Computed values

IrSbTe [Pca21], (010) slab, film thickness 12.8 Å
functional: LDA
remark: doubtful: it includes the strain energy of another functional's geometry
surface energy: 1.05 J m-2

AlGaN2 [Pmn21], (100) slab, film thickness 4.8 Å
functional: LDA
remark: doubtful: it includes the strain energy of another functional's geometry
surface energy: 2.33 J m-2

GaInPAs [R3m], (11-20) slab, film thickness 8.3 Å
functional: PBEsol+D3(BJ)
remark: doubtful: it includes the strain energy of another functional's geometry
surface energy: 0.93 J m-2

HgCdSTe [P3m1], (11-20) slab, film thickness 4.4 Å
functional: RPBE
remark: doubtful: it includes the strain energy of another functional's geometry
surface energy: 0.00 J m-2

SnCuAg2 [P21/m], (010) slab, film thickness 9.1 Å
functional: PBEsol
surface energy: 0.82 J m-2

Al2NiRh [P4/mmm], (110) slab, film thickness 10.4 Å
functional: MACE-MPA-0 (machine-learned potential)
surface energy: 1.62 J m-2

BAlAsSb [R3m], (11-20) slab, film thickness 5.8 Å
functional: MACE-MPA-0 (machine-learned potential)
remark: doubtful: this method may have relaxed the cell to another structure than the given one
surface energy: 0.46 J m-2

platinum digermanide [Pnnm], (010) slab, film thickness 15.7 Å
functional: rSCAN
remark: doubtful: it includes the strain energy of another functional's geometry
surface energy: 1.11 J m-2

HfZr [P-6m2], (11-20) surface, 9.5 Å film
functional: LDA
remark: doubtful: it includes the strain energy of another functional's geometry
surface energy: 2.01 J m-2

cadmium metastannate [C2/m], (001) slab, film thickness 14.4 Å
functional: PBE
surface energy: 0.83 J m-2

NiPdGe2 [Pmn21], (010) slab, film thickness 11.2 Å
functional: PET-OMat-S (machine-learned potential)
surface energy: 1.27 J m-2

Ag3Li [I4/mmm], (100) slab, film thickness 5.9 Å
functional: LDA
surface energy: 1.15 J m-2

naquite (iron monosilicide), (001) slab, film thickness 4.4 Å
functional: PET-OMat-S+D3(BJ) (machine-learned potential)
surface energy: 2.89 J m-2

SiAl2 [P-3m1], (10-10) slab, film thickness 22.2 Å
functional: PBE+D3
remark: doubtful: it includes the strain energy of another functional's geometry
surface energy: 1.12 J m-2

CuPt-ordered Ga2AsSb [R3m], (11-20) surface, 8.3 Å film
functional: PET-OMAD-S (machine-learned potential)
surface energy: 0.52 J m-2

PtBa2H6 [Cmce], (110) slab, film thickness 8.2 Å
functional: AM05
surface energy: 0.53 J m-2

greenockite (cadmium sulfide), (11-20) slab, film thickness 10.3 Å
functional: PBE+D3(BJ)
remark: doubtful: it includes the strain energy of another functional's geometry
surface energy: 0.53 J m-2

dhcp lanthanum [P63/mmc], (0001) slab, film thickness 9.1 Å
functional: WC
remark: doubtful: it includes the strain energy of another functional's geometry
surface energy: 0.81 J m-2

GeSiCSn [R3m], (11-20) slab, film thickness 3.7 Å
functional: PBE
remark: doubtful: it includes the strain energy of another functional's geometry
surface energy: 0.85 J m-2

Ni2Co2Fe [C2/m], (100) slab, film thickness 14.2 Å
functional: PBE
remark: doubtful: it includes the strain energy of another functional's geometry
surface energy: 2.84 J m-2

In2GaPAs2 [P3m1], (11-20) surface, 6.3 Å film
functional: r2SCAN
remark: doubtful: it includes the strain energy of another functional's geometry
surface energy: 0.68 J m-2

In5P3Sb2 [I-4m2], (100) slab, film thickness 8.7 Å
functional: PBE+D3
remark: doubtful: it includes the strain energy of another functional's geometry
surface energy: 0.62 J m-2

NiPtTe2 [R3m], (11-20) slab, film thickness 7.8 Å
functional: MACE-MPA-0 (machine-learned potential)
surface energy: 0.57 J m-2

TiGe2O6 [C2], (001) slab, film thickness 11.6 Å
functional: LAK
remark: doubtful: it includes the strain energy of another functional's geometry
surface energy: 0.94 J m-2

trirutile magnesium tantalate, (001) slab, film thickness 4.6 Å
functional: PBE
remark: doubtful: it includes the strain energy of another functional's geometry
surface energy: 2.49 J m-2

ScInO3 [R3c], (11-20) slab, film thickness 5.5 Å
functional: MACE-MPA-0 (machine-learned potential)
surface energy: 1.27 J m-2

AuRuGe2 [Pmn21], (100) slab, film thickness 5.5 Å
functional: PET-OMat-S (machine-learned potential)
surface energy: 1.06 J m-2

PtNiGeSi [Pmc21], (010) surface, 11.8 Å film
functional: MACE-MPA-0 (machine-learned potential)
surface energy: 1.46 J m-2

rocksalt vanadium carbide, (001) slab, film thickness 12.3 Å
functional: LDA
remark: doubtful: it includes the strain energy of another functional's geometry
surface energy: 1.72 J m-2
expt.: VC (Fm-3m): mean surface energy 1.35 J/m²

chalcopyrite copper indium diselenide, (110) slab, film thickness 6.2 Å
functional: PET-OMAD-S (machine-learned potential)
surface energy: 0.35 J m-2

Zr3CN2 [Immm], (010) slab, film thickness 4.6 Å
functional: LDA
remark: doubtful: it includes the strain energy of another functional's geometry
surface energy: 2.02 J m-2

Rb2SnF6 [P-3m1], (10-10) surface, 21.4 Å film
functional: PET-MAD-S 1.6 (machine-learned potential)
surface energy: 0.25 J m-2